transition-state theory on optB88-vdW//r²SCAN+rVV10 (no better than guessing on published processes) predicts that the initial uptake of RuO4 after the inhibitor butyl(dimethylamino)dimethylsilane (100 Pa; a layer with a one-molecule gap in each cell wherever it stays, which leaves SiOCH with none) on bare Ru(0001) versus methylated amorphous SiO2 (a model of SiOCH), with 2.8 Si-CH3 and 1.4 OH per nm² (precursor at 10 Pa) (remark: r2SCAN+rVV10 missed its lab check on sticking probabilities; first steps on ideal surfaces, not a film's selectivity; one patch of a glass that a learned potential made; the slab may have a lower form; this approach missed its lab check on selectivity; uptake on Ru(0001) may be too high; uptake on SiOCH may be too low) has a log10(R_Ru(0001)/R_SiOCH) for uptake at 150 °C of 12.0, a log10(R_Ru(0001)/R_SiOCH) for uptake at 250 °C of 10.5 and a log10(R_Ru(0001)/R_SiOCH) for uptake at 350 °C of 9.5.